Simulation summary

Compound & Symmetry & System & Theory & Remark & Result \\
\hline
Ga3Al5N7P & P3m1 & Si substituting for Al (site 2 of 5), 1 in 15 & HSE06 & doubtful & net μ$_{spin}$ per cell 0.333 Bohr magnetons; maximum atom-resolved spin moment 0.018 Bohr magnetons \\
TiNb2Al2 & P4/mbm & Mn substituting for Ti, 1 in 6 & HSE06 & doubtful & net μ$_{spin}$ per cell 2.887 Bohr magnetons \\
Ni$_2$Nb & Fd$\bar{3}$m & hafnium substituting for niobium, substitution level 1/8 & PBEsol & doubtful & net μ$_{spin}$ per cell 3.388 Bohr magnetons \\
Zn$_2$HgSeTe$_2$ & P3m1 & arsenic substituting for selenium (next to 4 Zn), substitution level 1/6 & HSE06 & doubtful & net μ$_{spin}$ per cell 0.000 Bohr magnetons; maximum atom-resolved spin moment 0.074 Bohr magnetons \\
MoLa$_2$O$_6$ & I4$_1$/acd & copper substituting for molybdenum, substitution level 1/4 & r2SCAN & - & net μ$_{spin}$ per cell 5 Bohr magnetons; maximum atom-resolved spin moment 1.050 Bohr magnetons \\
K2NiF4-type barium orthostannate & - & copper substituting for tin, substitution level 1/5 & PBEsol+U & - & net μ$_{spin}$ per cell 1 Bohr magnetons; maximum atom-resolved spin moment 0.425 Bohr magnetons \\
CuCrO2 & Cmcm & neutral Cr vacancy, 32-atom cell & PBEsol & - & net μ$_{spin}$ per cell 2 Bohr magnetons; maximum atom-resolved spin moment 2.389 Bohr magnetons \\
WYN$_3$ & R3c & selenium substituting for nitrogen, substitution level 1/24 & PBEsol & - & net μ$_{spin}$ per cell 0.920 Bohr magnetons; maximum atom-resolved spin moment 0.133 Bohr magnetons \\